Simulation summary

Formula  System  Method  Remark  Result
H2 adsorbed on bare Cu2O(111)  coverage 0.81 per nm², intact  r2SCAN+rVV10  distant slab atoms move, so it may depend on the cell's size; the surface is metastable, as it has a lower form  adsorption energy (negative if bound) -0.43 eV
aqueous cleavage of the Si-H bond of Si-H at a corner of a ten-atom cage cut from silicon and capped with H, as on a (111) face (a cluster model of silicon) by water  3 additional explicit water molecules, pure water, associative mechanism  r2SCAN-D4/SMD//B3LYP-D4  this method missed its lab check  ΔG‡ at 25 °C (maximum rise in G from the reactants or any prior minimum) 125.1 kJ/mol; common logarithm of the transition-state theory (TST) rate per bond per second in pure water at 25 °C -9.1